the second transition state in the aqueous cleavage of the B-O bond of B(OH)F-OSi(OH)3 (a cluster model of borosilicate glass) by H2PO4⁻ (3 further explicit waters, etchant at 1 mol/L, associative path; at this point: B-O breaks and H transfer) was studied in B3LYP-D4/C-PCM, where its B-O distance (bond to the leaving group) equals 2.110 Å and its magnitude of the imaginary frequency equals 132 cm-1.

the first intermediate in the aqueous cleavage of the B-O bond of BF2-OSi(OH)3 (a cluster model of borosilicate glass) by HF with H3PO4 (3 further explicit waters, etchant at 1 mol/L, its parts already together, associative path; at this point: adduct) was studied in B3LYP-D4/C-PCM, where its B-O distance (bond to the leaving group) equals 1.461 Å.